Calculated properties

| Crystal | Symmetry | Method | Formation energy [eV/atom] |
|---|---|---|---|
| Mg3AsP | P3m1 | DFT-r2SCAN | -0.8 |